Task: estimate the vdW-DF3-opt2 result for ClInSeSn (space group #31).
Answer: formation enthalpy -0.73 eV per atom

Task: estimate the r2SCAN meta-GGA result for Rh2IrO6 (space group C2/m).
Answer: formation enthalpy -0.92 eV per atom

Task: estimate the r2SCAN, of the electrons alone, at long wavelengths result for GaO2Rb (space group #61).
Answer: optical index n 1.746 and birefringence magnitude 0.006

Q: What does r2SCAN meta-GGA give for La2O7Sn2 pyrochlore?
A: The average electron effective mass is 0.37 m₀.